Computed values

At the DFT (r2SCAN) level, the Al–Ni antisite pair in gamma′-Ni3Al (charge: 0) shows an antisite pair formation energy (nearby sites) of 1.09 eV.